DFT results

r2SCAN predicts that Fe4CoAl5 (P4/m) has a shear modulus of 97 GPa and a Young's modulus of 237 GPa.

r2SCAN+rVV10 predicts that CsTl2Fe3O6 (P21) has a largest atomic moment of 3.51 μB, a magnetisation of 0.00 T and a lead of parallel spins over the best other order of -417 meV per magnetic atom.

r2SCAN predicts that Ti2RuO6 (Pbcn) has a largest atomic moment of 1.15 μB, a magnetisation of 0.00 T and a lead of parallel spins over the best other order of -5 meV per magnetic atom.

r2SCAN gives Mg2Ga2O3 (P2_1/m) a density of 4.68 g/cm³, an energy above competing phases of 57 meV/atom, a cohesive energy of 4.67 eV/atom and a states at Fermi level of 0.05 per eV per atom.

r2SCAN predicts that NaCa2Se (R-3m) has an energy of formation of -1.12 eV per atom.

r2SCAN+rVV10 predicts that Mn7Rh8S (Pm-3m) has a calculated band gap of 0.00 eV.

r2SCAN+rVV10 gives SnRuTeO7 (P2_1/c) a net moment of 0.00 μB per atom.

r2SCAN gives B5C2 (Cc) a volume of 7.2 Å³ per atom.